| formula | symmetry | theory | result | lab value |
|---|---|---|---|---|
| NbBr5 | C2/m | r2SCAN+D4 | E_form -1.02 eV per atom | NbBr5 (phase not stated): formation enthalpy -133 kcal/mol (298 K) |
| ThTiO4 | P2_1/c | DFT (r2SCAN) | bulk elastic modulus 157 GPa | - |
| LuBiS3 | R3c | r2SCAN+D4 | E_form -1.37 eV per atom | - |
| K2P2O5F2 | C2/c | r2SCAN+rVV10 | theoretical density 2.61 g/cm³; energy above the lowest-energy combination of other phases 2 meV per atom; cohesive energy Ec 4.89 eV per atom | - |
| Ag4CoScO4 | P2/m | DFT (r2SCAN) | E_form -1.29 eV per atom | - |
| Tl4(OH)Cl3 | P1 | DFT (r2SCAN) | calculated lowest direct bandgap 2.72 eV | - |
| PtBr2 | Pnnm | r2SCAN+D4 | net spin moment 0.00 μB/atom | - |
| KTi2CO2 | P-3m1 | DFT (r2SCAN) | atomic volume 11.5 Å^3/atom | - |
| orthorhombic NaTaO3 | Pnma | DFT (r2SCAN) | clamped-ion dielectric permittivity ε(∞) 4.75; lowest Γ-point optical vibrational wavenumber 56 cm^-1; maximum phonon frequency ω_max at Γ (with NAC) 949 cm^-1; mean infrared-active phonon frequency 73 cm^-1 | - |
| Mg3WN4 | Fmm2 | r2SCAN+rVV10 | atomic volume 10.3 Å^3/atom | - |
| HfRhSi | Pnma | DFT (PBEsol) | theoretical density 11.13 g/cm³; DOS at the Fermi level 0.68 per eV per atom | - |
| AlPS4 | I222 | r2SCAN+rVV10, averaged at 300 K | direction-averaged hole mass 1.982 m_0 | - |
| rock-salt TiC | Fm-3m | phonons alone in r2SCAN, at 300 K | r2SCAN electron mean free path at 300 K 23.2 nm | - |
| LiCoSeS | P3m1 | hybrid DFT (HSE06) | calculated electronic band gap 1.47 eV | - |
| Cu3O4 | Pm-3n | r2SCAN+rVV10 | net spin moment 0.00 μB/atom | - |
| MoO2Cl2·H2O | Pmn2_1 | DFT (r2SCAN) | net spin moment 0.00 μB/atom | - |